orthorhombic TlWSe2Cl [Pca21] by DFT-r2SCAN → computed direct band gap 1.60 eV
orthorhombic TaTcTe4 [Pmma] by r²SCAN+rVV10 → computed direct band gap 0.79 eV
wurtz-stannite Cu2MnSiSe4 by DFT-r2SCAN → largest site-resolved magnetic moment 4.27 μB, saturation magnetization 0.00 T, energy advantage of parallel spin alignment over the best alternative arrangement -6 meV per magnetic atom
rhombohedral TiFeCo3Ge2 [R3m] by DFT-r2SCAN → ΔHf -0.28 eV/atom
orthorhombic MoF4 [Fddd] by r²SCAN+rVV10 → largest site-resolved magnetic moment 1.21 μB, saturation magnetization 0.41 T, energy advantage of parallel spin alignment over the best alternative arrangement 2 meV per magnetic atom
triclinic BiAuBr6 [P-1] by r²SCAN+rVV10 → atomic volume 30.9 Å3/atom
hexagonal ZrNbBe2B2 [P63/mmc] by DFT-r2SCAN → atomic volume 10.8 Å3/atom
Pd3Sb [I-4] by DFT-r2SCAN → magnetic moment per atom 0.00 μ_B/atom